DFT results

When WC-type niobium(III) nitride(11-20) (film 5.9 angstroms in thickness) is calculated with PW91, the density of states within about 0.2 eV of the Fermi level is 0.618 states/eV per atom.

When Ta2NbC2Si (space group I4mm) is calculated with GGA-PBE, the density of states within about 0.2 eV of the Fermi level is 0.281 states/eV per atom.

We ran WC on tetragonal lanthanum carbide (space group I4/mmm) and found that its density of states within about 0.2 eV of the Fermi level is 0.342 states/eV per atom and its mean Fermi velocity is 7.368 10⁵ m/s.

When a 2D sheet of tetragonal MoOS (space group P4/nmm) (number of layers: 1) is calculated with GGA-PBE, the density of states within about 0.2 eV of the Fermi level is 0.517 states/eV per atom.

We ran GGA-PBE on Ru3Pt (space group Pm-3m) and found that its density of states within about 0.2 eV of the Fermi level is 0.990 states/eV per atom and its mean Fermi velocity is 6.143 10⁵ m/s.

When FeOCl (space group Pmmn) is calculated with optB88-vdW (remark: not the ground state), the density of states within about 0.2 eV of the Fermi level is 0.956 states/eV per atom, the spin polarisation near the Fermi level is -39.62 % and the largest spin moment on one atom is 3.541 μB.

When NaCl-type indium monoarsenide(001) (film 8.5 angstroms in thickness) is calculated with GGA-PBEsol, the density of states within about 0.2 eV of the Fermi level is 0.593 states/eV per atom.

We ran GGA-PBEsol on B20 PdAl and found that its density of states within about 0.2 eV of the Fermi level is 0.263 states/eV per atom.